Crystal & Space group & Case & Method & Result \\
\hline
hcp Ni & P63/mmc & (0001) surface, 15.9 Å film & DFT-PBE & mean density of states in a window of roughly ±0.2 eV centred on E$_{F}$ 1.894 states/eV per atom; spin polarisation near the Fermi level -82.45 %; maximum spin magnetic moment on a single atom 0.723 μ_B \\
MgZnSiO$_{4}$ & #74 & Ga replacing Si (Ga$_{\mathrm{Si}}$), 1 in 4 & DFT-PBE & unit-cell parameter a 5.809 angstrom; cell parameter along the b axis 5.898 angstrom; unit cell dimension c 8.264 angstrom; ⟨d⟩ from the doped site to its 4 NNs 1.883 angstrom; ΔV$_{atom}$/V$_{atom}$ 2.636 % \\
In$_{2}$SeS & #156 & 2D slab, 2 layers & HSE06@PBE & calculated band gap 1.80 eV \\
NaMoO$_{2}$(11$\bar{2}$0) surface & #166 & 7.1 Å film & RPBE & mean density of states in a window of roughly ±0.2 eV centred on E$_{F}$ 0.214 states/eV per atom \\
CoNi(001) surface & #59 & 4.3 Å film & MACE-MPA-0 (machine-learned potential) & surface energy 3.03 J m⁻² \\
Li$_{7}$TaO$_{6}$ & #146 & N replacing O (N$_{\mathrm{O}}$) (6-fold site), 8.33% N & DFT-PBEsol & unit-cell parameter a 5.569 angstrom; unit cell dimension c 14.61 angstrom; ⟨d⟩ from the doped site to its 6 NNs 2.063 angstrom; ΔV$_{atom}$/V$_{atom}$ 1.316 % \\
MnS & Fm-3m & (110) surface, 10.1 Å film & DFT-PBEsol & calculated band gap 0.00 eV \\
ZrSnS$_{4}$ & #12 & - & rev-vdW-DF2 & unit-cell parameter a 13.16 angstrom; cell parameter along the b axis 3.664 angstrom; unit cell dimension c 6.441 angstrom; density 4.087 g/cm³; average nearest-neighbor distance ⟨d$_{NN}$⟩ 2.570 angstrom; interaxial angle β in the conventional cell 117.8 deg \\